Simulation summary

Q: What does HSE06 (partly with r²SCAN force constants) + T-matrix and Boltzmann transport give for Mg at an interstitial site (Mg_{i}) in aluminum nitride (neutral charge state, isotropic average) (remark: the same calculation in r2SCAN missed its lab check)?
A: The κ_ph (T = 300 K, n_def = 1 × 10¹⁷ cm⁻³) is 339 W m⁻¹ K⁻¹, the k_L (300 K, defect conc. 1e18 cm⁻³) is 327 W m⁻¹ K⁻¹, the κ_ph (T = 300 K, n_def = 1 × 10¹⁹ cm⁻³) is 257 W m⁻¹ K⁻¹, the lattice thermal conductivity (LTC) with 1 × 10^20 defects/cm^3 at T = 300 K is 123 W m⁻¹ K⁻¹ and the κ_lat(300 K) at a defect concentration of 1×10²¹ cm⁻³ is 43.6 W m⁻¹ K⁻¹.

Task: estimate the PBEsol (partly with r²SCAN force constants) + T-matrix and Boltzmann transport result for Li replacing Si (Li_{Si}) in 3C-silicon carbide (F-43m) (q = -1, S = 2/2, without phonon–carrier scattering, n_def = 1×10²⁰ cm⁻³) (remark: the same calculation in r2SCAN missed its lab check on dopants that give free carriers; the defect's scattering is probably a little low; leaves out scattering by the defect's spin or reorientation; may not be converged in the phonon mesh; rough, as its electronic state depends on the k-points; sensitive to a small gap between the defect's levels).
Answer: lattice thermal conductivity at 300 K with a boundary scattering length of 20 nm 28.5 W m⁻¹ K⁻¹, lattice thermal conductivity at 300 K with a boundary scattering length of 100 nm 60.9 W m⁻¹ K⁻¹ and lattice thermal conductivity at 300 K with a boundary scattering length of 1000 nm 108 W m⁻¹ K⁻¹

Task: estimate the HSE06 (partly with r²SCAN force constants) + T-matrix and Boltzmann transport result for vanadium replacing Ga in β-gallium(III) oxide (q = +2 defects on Ga(oct) sites at 1E20/cm³, excl. free-carrier scattering, directional avg.) (remark: the same calculation in r2SCAN missed its lab check on dopants that give free carriers; the change in the bonds probably reaches beyond the atoms calculated).
Answer: phonon thermal conductivity at 300 K with the defect's mass mismatch but unchanged force constants 16.1 W m⁻¹ K⁻¹

Q: What does PBEsol (partly with r²SCAN force constants) + T-matrix and Boltzmann transport give for Ru at an interstitial site (Ru_{i}) in silicon (neutral defect with 2 unpaired electrons) (remark: the same calculation in r2SCAN missed its lab check; leaves out scattering by the defect's spin or reorientation; from a small supercell, whose images affect the defect strongly)?
A: The κ_ph (T = 300 K, n_def = 1 × 10¹⁷ cm⁻³) is 131 W m⁻¹ K⁻¹, the k_L (300 K, defect conc. 1e18 cm⁻³) is 126 W m⁻¹ K⁻¹, the κ_ph (T = 300 K, n_def = 1 × 10¹⁹ cm⁻³) is 103 W m⁻¹ K⁻¹ and the lattice thermal conductivity (LTC) with 1 × 10^20 defects/cm^3 at T = 300 K is 56.4 W m⁻¹ K⁻¹.